Task: estimate the DFT-r2SCAN result for the (110) surface of Nb5W4Mo in P4/mmm (4.5 Å film).
Answer: WF 4.49 eV

Task: estimate the DFT-HSE06 result for V substituting for Cd in CdCN2 in R-3m (25% V).
Answer: lattice parameter a 3.498 angstrom, lattice constant c 14.41 angstrom, mean distance between the dopant and its 6 nearest neighbours 2.243 angstrom and ΔV_atom/V_atom -4.480 %

Task: estimate the DFT-PBEsol result for a (010) slab of AgF₂ in Pbcn (5.3 Å slab).
Answer: conduction band minimum below the vacuum level 7.21 eV

Q: What does r2SCAN+D3(BJ) give for MoReS4 in Pmmn?
A: The lattice parameter a is 3.147 angstrom, the cell parameter along the b axis is 12.27 angstrom, the lattice constant c is 5.507 angstrom, the density is 6.413 g/cc, the ⟨dNN⟩ is 2.381 angstrom and the average layer spacing d_avg is 6.132 angstrom.

Q: What does DFT-r2SCAN give for a (100) slab of MgHg₂Te₃ in Cmc2₁ (13.7 Å slab)?
A: The calculated minimum direct band gap is 1.437 eV.

Task: estimate the DFT-PBEsol result for Ba substituting for K in KNaPH in P3m1 (1 in 18).
Answer: calculated largest gap near EF 1.060 eV and calculated HOMO-LUMO energy gap ΔEHL 0.000 eV

Q: What does DFT-r2SCAN give for a neutral Se-on-S antisite (site 2 of 3) in a sheet of NbWS₃Se (36-atom cell, chemical potentials of the pure elements)?
A: The E_f is 0.42 eV.

Q: What does PET-OMat-S (machine-learned potential) give for IrPt₂NiAl₄ in Fmm2?
A: The atomic volume is 13.9 Å^3/atom.